According to transition-state theory on optB88-vdW//r²SCAN+rVV10 (no better than guessing on published processes), the initial uptake of TiI4 with no inhibitor on clean TiN(100) vs. a-SiO<sub>2</sub> with 4.1 OH/nm² (P<sub>prec</sub> = 10 Pa) (remark: r2SCAN+rVV10 missed its lab check on sticking probabilities; first steps on ideal surfaces, not a film's selectivity; one patch of a glass that a learned potential made; the slab has a lower form; this approach missed its lab check on selectivity; uptake on SiO2 may be too low; uptake on TiN(100) may be too high) has a decades of uptake selectivity, TiN(100) over SiO<sub>2</sub>, at 250 °C of 1.1, a decades of uptake selectivity, TiN(100) over SiO<sub>2</sub>, at 400 °C of 2.1 and a decades of uptake selectivity, TiN(100) over SiO<sub>2</sub>, at 550 °C of 2.7.